{"formula": "gas-phase dissociative ionization e⁻ + MoCl(OMe) → Mo(OMe) + Cl⁺ + 2 e⁻", "xc": "CCSD(T)//ωB97X-D3(BJ)", "remark": "not checked against measurements", "thermodynamic energy threshold E_thr at 0 K [eV]": 17.22}
{"formula": "anatase-type TiO2–ZrO2 superlattice with (001) stacking", "case": "3 and 1 cation planes in turn, stress-free, space group P21, the ideal anatase cell's axes a ≤ b", "xc": "LDA", "remark": "not checked against measurements", "a-axis lattice constant [angstrom]": 3.795, "b-axis lattice constant [angstrom]": 3.795, "c [angstrom]": 9.768, "V per formula unit [Å3]": 35.17, "maximum deviation from 90° of the angles between lattice vectors [°]": 0.1}
{"formula": "a-InGaZnO4 cooled at a rate of 270 × 10¹² K/s", "case": "O atom (bonded to 1 In, 1 Ga and 2 Zn; 3.36 Å from the defect) (the higher in coupling of 2 such) at an O vacancy (charge 0; the missing O was bonded to 2 In and 1 Zn; nearest metals Zn at 1.7 Å, In at 1.9 Å, In at 2.4 Å, Zn at 2.9 Å and Zn at 3.1 Å)", "xc": "r²SCAN", "remark": "such values missed their lab check; a learned potential made the glass", "¹⁷O quadrupolar coupling constant C_Q [MHz]": 5.13, "electric field gradient asymmetry parameter": 0.28}
{"formula": "RuCp2 adsorbed on bare TiN(100)", "case": "adsorbed without dissociation, 0.86/nm²", "xc": "r2SCAN+rVV10", "remark": "this method missed its lab check", "ΔE_ads (negative means binding) [eV]": -0.74}
{"formula": "tetragonal P4mm BaTiO3(001) ferroelectric capacitor with Pt(001) electrodes under short-circuit boundary conditions", "case": "9 cation planes thick, ending in BaO, fcc Pt strained to fit the film, abrupt single-domain model, at the interface that the polarization points toward", "xc": "r2SCAN+rVV10", "remark": "not checked against measurements", "areal density of Ba(film)–Pt(electrode) contacts [per nm²]": 31.8, "smallest interatomic separation between film-side Ba and electrode-side Pt [angstrom]": 3.13, "average Ba(film)–Pt(electrode) bond length [angstrom]": 3.96}
{"formula": "tetragonal zirconium oxide", "case": "substitutional arsenic on the oxygen site", "xc": "r2SCAN with HSE06 band edges", "remark": "this method missed its lab check on levels", "zero-phonon line for hole capture in charge state -1 [eV]": 3.17, "Franck–Condon relaxation energy on hole trapping by the -1 charge state [eV]": 0.97, "mean phonon energy ħω for hole capture at q = -1 [meV]": 52, "HR factor S, lower limit (h⁺ capture, charge state -1)": 18.8, "classical barrier for nonradiative hole capture in charge state -1 [eV]": 1.24, "photoluminescence linewidth at room temperature for recombination of a valence-band hole with the defect in charge state -1 [eV]": 0.61}
{"formula": "Co at the Σ9 (221)[1-10] symmetric tilt grain boundary in fcc Cu", "case": "substituting for Cu, 5.21 solute atoms per nm²", "xc": "LDA + Landauer transport", "remark": "the same calculation in r2SCAN missed its lab check on pure metals' clean boundaries; the solute hardly binds there; the solute's site lies off the boundary plane; what a magnetic solute adds depends strongly on the functional", "Δγ_GB (specific resistance change from the clean GB) [fΩ m²]": 0.258, "specific resistance [fΩ m²]": 0.499, "R̄ [%]": 36.3, "G/A (Landauer) [×10¹⁵ S/m²]": 0.7271}
{"formula": "Si(100)-(2×1), with one OH and one H on each dimer, and every OH on the same side of the row", "case": "Al atom (bonded to 3 C, and to O of the surface) of intact adsorbed AlEt3, coverage 0.85 per nm²", "xc": "r2SCAN+rVV10", "length of the shortest aluminum–carbon bond [angstrom]": 1.98, "distance from Al to its farthest bonded C neighbor [angstrom]": 2.00, "interatomic distance of the Al-O bond (adsorbate to substrate) [angstrom]": 1.95, "vertical distance above the highest heavy atom of the adsorbate-free surface [angstrom]": 1.5}
{"formula": "amorphous In-Ga-Zn oxide (In:Ga:Zn = 3:1:1)", "case": "O atom (bonded to 2 In and 1 Zn; 3.64 Å from the defect) at an O vacancy holding one H (charge +1; as H on metal; the missing O was bonded to 2 In and 1 Zn; nearest metals In at 1.9 Å, In at 2.2 Å, Zn at 3.0 Å, Ga at 3.2 Å and In at 3.7 Å)", "xc": "r²SCAN", "remark": "not checked against measurements; a learned potential made the glass; includes a lasting rearrangement of the glass; without the cell's charged background, about 0.2 eV higher per unit of positive charge; with the core hole its sign may differ", "initial-state contribution to the O 1s binding energy shift from the average over O atoms in the defect-free film [eV]": -0.37, "initial-state O 1s core-level binding energy shift relative to the same atom in the defect-free structure [eV]": 0.00}
{"formula": "bare (001)-oriented monoclinic HfO2 surface", "case": "ordered monolayer of the phosphonic acid C12H11O3P (R-PO(OH)2 → RPO3H* + H*, R = biphenyl-4-yl, H* on a surface anion), 3.79 molecules per square nanometre, with 2 in the computational cell", "xc": "rev-vdW-DF2", "remark": "not checked against measurements; includes a rearrangement of the surface", "energy change per molecule on reaction of the gas with the uncoated surface (negative if energy is released) [eV]": -4.04, "energy change per unit area on reaction of the gas with the uncoated surface (negative if energy is released) [eV/nm²]": -15.3}
{"formula": "titanium disilicide", "sg": "Cmcm, #63", "case": "missing titanium atom", "xc": "r2SCAN + dilute-defect thermodynamics", "remark": "not checked against measurements", "effective defect formation energy in the stoichiometric compound at low temperature [eV]": 0.88}
{"formula": "aqueous cleavage of the Si-Si bond of SiH(OH)-SiH2 in the ring SiH(OH)(SiH2)3 (a cluster model of amorphous silicon) by HF", "case": "3 additional explicit H₂O, etchant at 1 mol L⁻¹, associative reaction path", "xc": "LC-ωPBE-D3(BJ)/SMD//B3LYP-D4", "remark": "this method missed its lab check", "Gibbs free energy barrier at 25 °C (largest rise from the reactants or any preceding minimum) [kJ/mol]": 65.2, "lg(k/s⁻¹) per bond from Eyring theory at 25 °C and c(etchant) = 1 mol/L": 1.4}
{"formula": "rutile stannic oxide", "sg": "P42/mnm, #136", "case": "substitutional niobium on the tin site, chemical potentials referenced to the elemental phases", "xc": "HSE", "remark": "a hybrid suits this metal reservoir poorly; not checked against measurements", "formation energy with the Fermi level at midgap [eV]": -4.48, "favoured charge state with the Fermi energy at the middle of the band gap [e]": 1, "formation energy at the VBM for charge state +1 [eV]": -5.91}
{"formula": "La7Pt3", "sg": "P63mc", "case": "r2SCAN structure", "xc": "HSE06 + Boltzmann transport with a constant mean free path", "remark": "not checked against measurements", "orbital magnetoresistance with the field perpendicular to the current (three-axis average, field × mean free path = 100 T nm) [%]": 5.1, "orbital magnetoresistance with the field perpendicular to the current (three-axis average, field × mean free path = 1000 T nm) [%]": 120, "orbital Δρ/ρ (B ∥ I, three-axis average, Bℓ = 100 T nm) [%]": 2.4, "orbital Δρ/ρ (B ∥ I, three-axis average, Bℓ = 1000 T nm) [%]": 37}
{"formula": "bilayer of H-WSTe (Te-W-S from the bottom) on WSe2 in AbA AbA stacking", "case": "stacking sequence read from the bottom up, capital letters denote anions, lattice-matched by strain", "xc": "r2SCAN+rVV10", "remark": "not checked against measurements", "total energy referenced to the AbA BcB-stacked structure [meV per unit cell]": 62.03, "distance from the top atomic plane of the lower layer to the bottom atomic plane of the upper layer [angstrom]": 4.047, "potential step ΔV (upper minus lower vacuum) [mV]": -1405.0}
{"formula": "the aqueous reaction H2O + Ge(GeH3)3(SiH2OH) → SiH2(OH)2 + GeH(GeH3)3", "case": "undissociated molecules at 1 mol/L in pure water, no explicit solvent", "xc": "r2SCAN-D4/SMD//B3LYP-D4", "remark": "checked against only a few measurements", "ΔG_rxn at 25 °C [kJ/mol]": -84.4}
{"formula": "process e⁻ + Mo(CO)(PF3) → Mo(CO) + PF3⁻ (dissociative attachment, gas phase)", "xc": "r2SCAN-D4//ωB97X-D3(BJ)", "remark": "not checked against measurements; a ground state's spin is unsure", "thermodynamic energy threshold E_thr at 0 K [eV]": 1.80}
{"formula": "a-InGaZnO (In:Ga:Zn = 1:1:2)", "case": "O atom (bonded to 2 In and 2 Zn; 2.57 Å from the defect) at an O vacancy (charge 0; the missing O was bonded to 1 In and 3 Zn; nearest metals In at 1.6 Å, Zn at 1.8 Å, Zn at 2.3 Å, Zn at 2.4 Å and Ga at 3.6 Å)", "xc": "r²SCAN", "remark": "not checked against measurements; a learned potential made the glass; with the core hole its sign may differ", "initial-state contribution to the O 1s binding energy shift from the average over O atoms in the defect-free film [eV]": -0.10, "initial-state O 1s core-level binding energy shift relative to the same atom in the defect-free structure [eV]": 0.09}
{"formula": "niobium metal", "sg": "Im-3m, #229", "xc": "RPBE", "cohesive energy per atom [eV atom⁻¹]": 6.39, "experimental value": "cohesive energy 7.57 eV per atom"}
{"formula": "otherwise H-covered 4H-SiC(000-1) with bilayer steps", "case": "reaction CH3Cl(g) → CH3* + Cl* (dissociative adsorption; CH3 goes to the C atom and Cl to the Si atom) at an atom of a step's edge and a top atom bonded to it (bare Si and bare C), 2.62 nm² cell", "xc": "r2SCAN+rVV10", "q_B(reacting Si, TS) [e]": 2.87, "q_B(reacting Cl, TS) [e]": -0.58}
{"formula": "gas-phase reaction SiF3(OSiMe3) → SiF3 + OSiMe3", "xc": "PBE0-D3(BJ)", "remark": "not checked against measurements", "bond dissociation energy at 298 K (as an enthalpy) [kJ/mol]": 582.2, "entropy of reaction at 298 K and 1 bar [J/(mol K)]": 174}
{"formula": "H_i point defect near the interface of a-HfO2 on a-In2O3", "case": "d = 3.0 Å from interface 2 into a-HfO2, bonding: 1 O (q = +1), 3 Hf (q = -1)", "xc": "HSE", "remark": "one site in one model", "net spin magnetic moment in charge state -1 [Bohr magnetons]": 0.00, "nearest-neighbor distance of the H atom, to Hf, charge state -1 [angstrom]": 2.109, "atomic charge of H in the intrinsic atomic orbital basis, charge state -1 [e]": -0.33}
{"formula": "the aqueous equilibrium [MoCl4(H2O)2] + Cl⁻ ⇌ [MoCl5(H2O)]⁻ + H2O", "xc": "r2SCAN-D4/SMD//B3LYP-D4 with no outer waters", "remark": "the same calculation in ωB97M-V/SMD missed its lab check; the method's mean absolute error on like measurements is 8.8 log units", "log10 of the stability constant at 25 °C": 8.0}
{"formula": "calcium–zirconium neutral-atom pair in isolation", "case": "lowest electronic state found, head-on collision, vs. center-of-mass energy", "xc": "scalar-relativistic CCSD(T)", "remark": "not checked against measurements; less sure, as one determinant describes the pair poorly", "r_min(E = 1 eV) [angstrom]": 2.428}